Calculated properties

| Crystal | Functional | Remark | Result |
|---|---|---|---|
| MgAl2O4(110) covered by Ba3SnO(110) | r2SCAN+rVV10 with HSE06 band edges | this method failed a lab check: a barrier's change between two metals on one substrate | n-SBH 1.82 eV; p-SBH 5.45 eV |
| GeBi2Te4/PtS2 bilayer | r2SCAN+rVV10 with HSE06 band edges | this method failed a lab check: barrier for holes | band offset VBM(bottom layer) − VBM(top layer) -1.40 eV |
| Ta2Si(101)/TiGe2(111) | r2SCAN+rVV10 | - | work of separation 3.71 J/m^2; d_min (film–substrate) 2.43 Å; ΔΦ (film relative to the substrate) -0.379 eV |
| Rh3Bi/SiO2 interface | DFT (r2SCAN) | a learned potential made the glass | effective gate work function φm,eff 4.11 eV; vacuum work function of the electrode cleaved from the insulator 4.08 eV; ideal work of separation with unrelaxed surfaces 0.077 J/m^2 |